Calculated properties

At the DFT-PBEsol level, substitutional Ir on the Nb site at the 1/2⟨111⟩ edge dislocation in Nb (Im-3m, No. 229) (slip vector 1/2⟨111⟩ on (110), line sense along ⟨112⟩, one defect per 8.0 Å of dislocation length) shows a nearest-neighbor distance of Ir in the bulk of 2.79 Å and a Löwdin charge of Ir in the bulk of 0.27 e.